With r2SCAN+U, we obtain for Fe2PaTiO6 (P1) a net moment of 0.10 μB/atom. Calculations on La2CuAl (P21/m, #11) with r2SCAN meta-GGA yield a net moment of 0.00 μB/atom. Calculations on Sr9Sn3N2 (P-3m1, #164) with r2SCAN meta-GGA yield a net moment of 0.06 μB/atom. With r2SCAN meta-GGA, we obtain for Sc11Mg9Ni4 (Cmmm, #65) a net moment of 0.00 μB/atom. Calculations on Cr3Al (Pm-3n, #223) with r2SCAN meta-GGA yield a net moment of 0.00 μB/atom. With r2SCAN+U, we obtain for KCu(HSeO3)2Cl (P2/c, #13) a net moment of 0.00 μB/atom. With r2SCAN meta-GGA, we obtain for Mn2VGe (P4/mmm, #123) a net moment of 1.20 μB/atom. Calculations on Rb2KNpCl6 (P21/c) with r2SCAN+U yield a net moment of 0.40 μB/atom.